First-principles data

the aqueous cleavage of the Ge-O bond of Ge(OGeH3)2(OH)-OGeH3 (a cluster model of GeO2) by F⁻, 3 further explicit waters, etchant at 1 mol/L, associative path
functional: LC-ωPBE-D3(BJ)/SMD//B3LYP-D4
remark: this method missed its lab check
Gibbs energy barrier at 25 °C (largest rise from the reactants or any minimum reached first): 83.0 kJ/mol
log10 of the Eyring rate per bond in s⁻¹ (25 °C, 1 mol/L of etchant): -1.7

the aqueous cleavage of the Si-O bond of Si(OH)2-O in the ring Si(OH)2O(SiH2O)4 (a cluster model of SiO2) by HF with HCl, 3 further explicit waters, etchant at 1 mol/L, its parts already together, associative path
functional: LC-ωPBE-D3(BJ)/SMD//B3LYP-D4
remark: this method missed its lab check
Gibbs energy barrier at 25 °C (largest rise from the reactants or any minimum reached first): 59.9 kJ/mol
log10 of the Eyring rate per bond in s⁻¹ (25 °C, 1 mol/L of preassociated etchant): 2.3

aqueous cleavage of the Si-H bond of Si(OH)3-H by OH⁻ with N(CH3)4⁺, with 3 extra water molecules treated explicitly, 1 mol L⁻¹ preassembled etchant, via an associative pathway
functional: PBE0-D3(BJ)/SMD//B3LYP-D4
remark: this method missed its lab check; B3LYP-D4 and ωB97M-V disagree, so the saddle may be misplaced
Gibbs energy barrier at 25 °C (largest rise from the reactants or any minimum reached first): 56.4 kJ/mol
log10 of the Eyring rate per bond in s⁻¹ (25 °C, 1 mol/L of preassociated etchant): 2.9

the aqueous cleavage of the Si-N bond of SiH(NH2)2-NHSiH3 (a cluster model of hydrogen-rich nitride or polysilazane) by water (helped by H3PO4), 3 further explicit waters, etchant at 1 mol/L, associative path
functional: ωB97M-V/SMD//B3LYP-D4
remark: this method missed its lab check; probably overstates the barrier, as another protonated group would leave first; another of the molecules may react from a side branch more easily; ωB97M-V's Si-N barriers are far below those from measured etch rates
Gibbs energy barrier at 25 °C (largest rise from the reactants or any minimum reached first): 52.1 kJ/mol
log10 of the Eyring rate per bond in s⁻¹ (25 °C, 1 mol/L of etchant): 3.7

F⁻-assisted Ge–Si bond oxidation by H2O2 in water for the GeH2(OH)-SiH3 cluster model of SiGe, 3 extra explicit water molecules, etchant 1 M with components pre-complexed, non-lowest alternative, multi-step oxidation
functional: r²SCAN-D4/SMD//B3LYP-D4
remark: this method missed its lab check; rough, as a constrained structure stands in for a saddle; ωB97M-V's barriers for Ge and SiGe are far above those from measured etch rates
Gibbs energy barrier at 25 °C (largest rise from the reactants or any minimum reached first): 67.5 kJ/mol

Si-O bond breaking by OH⁻(aq) in SiO2 modeled as a Si(OH)3-OSiH3 cluster, associative pathway, 6 additional explicit waters, etchant concentration 1 mol/L
functional: ωB97M-V/C-PCM//B3LYP-D4
remark: this method missed its lab check
Gibbs energy barrier at 25 °C (largest rise from the reactants or any minimum reached first): 56.1 kJ/mol
log10 of the Eyring rate per bond in s⁻¹ (25 °C, 1 mol/L of etchant): 3.0

aqueous-phase rupture of the Ta–O linkage in TaO(OH)2-OTaO(OH)2, a cluster mimicking Ta2O5, by HF2⁻ in the presence of NH4⁺, 3 additional explicit water molecules, 1 M pre-associated etchant, alternative to the lowest pathway found, incoming group binds to the metal first
functional: r²SCAN-D4/SMD//B3LYP-D4
remark: this method missed its lab check; the vibrations don't confirm a saddle; the metal has fewer neighbors than in many solids, so may react far more easily than its film; the metal may hold too few waters; ωB97M-V's barriers on metals are below measured ones; forms with a further bridge, which can be much lower, were left out
Gibbs energy barrier at 25 °C (largest rise from the reactants or any minimum reached first): 73.7 kJ/mol

hydrolysis of the Y–O bond in the Y2O3 cluster model Y(OH)2(H2O)-OY(OH)2(H2O) by H2O in aqueous solution, pure-water hydrolysis, 3 explicit water molecules added
functional: r²SCAN-D4/SMD//B3LYP-D4
remark: this method missed its lab check; the metal has fewer neighbors than in many solids, so may react far more easily than its film; the metal may hold too few waters; ωB97M-V's barriers on metals are below measured ones; forms with a further bridge, which can be much lower, were left out
Gibbs energy barrier at 25 °C (largest rise from the reactants or any minimum reached first): 30.2 kJ/mol
log10 of the Eyring rate per bond in s⁻¹ (25 °C, in pure water): 7.5

wet-etch step in which HF in water breaks the Si-O bond of the SiO2 cluster model Si(OH)2F-OSi(OH)3, associative pathway, 6 additional explicit waters, etchant concentration 1 mol/L
functional: r²SCAN-D4/SMD//B3LYP-D4
remark: this method missed its lab check
Gibbs energy barrier at 25 °C (largest rise from the reactants or any minimum reached first): 29.2 kJ/mol
log10 of the Eyring rate per bond in s⁻¹ (25 °C, 1 mol/L of etchant): 7.7

aqueous reaction of H2SO5 with Ge(GeH3)2(OH)-GeH3 (a model cluster for germanium) that oxidizes the Ge–Ge bond, one-step oxidation mechanism, with 3 additional explicit waters, etchant as a preformed complex at 1 M
functional: ωB97M-V/C-PCM//B3LYP-D4
remark: this method missed its lab check; B3LYP-D4 and ωB97M-V disagree, so the saddle may be misplaced; probably too high, as this functional overestimates saddles with a long O-O bond; ωB97M-V's barriers for Ge and SiGe are far above those from measured etch rates
Gibbs energy barrier at 25 °C (largest rise from the reactants or any minimum reached first): 117.9 kJ/mol
log10 of the Eyring rate per bond in s⁻¹ (25 °C, 1 mol/L of preassociated etchant): -7.9

aqueous-phase scission of the tin–oxygen bond in Sn(OH)3-OSn(OH)3 (a molecular model for SnO2) by the F⁻ ion, 3 additional explicit waters, etchant concentration 1 mol/L, via initial coordination of the entering group to the metal
functional: ωB97M-V/C-PCM//B3LYP-D4
remark: this method missed its lab check; the metal has fewer neighbors than in many solids, so may react far more easily than its film; the metal may hold too few waters; ωB97M-V's barriers on metals are below measured ones; forms with a further bridge, which can be much lower, were left out
Gibbs energy barrier at 25 °C (largest rise from the reactants or any minimum reached first): 47.4 kJ/mol
log10 of the Eyring rate per bond in s⁻¹ (25 °C, 1 mol/L of etchant): 4.5

aqueous-phase rupture of the Si–O linkage in Si(OSiH3)3-OSiH3, a cluster mimicking SiO2, by HF2⁻ in the presence of NH4⁺, microsolvated by 3 additional H2O, c(preassociated etchant) = 1 mol/L, competing associative path, not the lowest path found
functional: ωB97M-V/SMD//B3LYP-D4
remark: this method missed its lab check
Gibbs energy barrier at 25 °C (largest rise from the reactants or any minimum reached first): 62.7 kJ/mol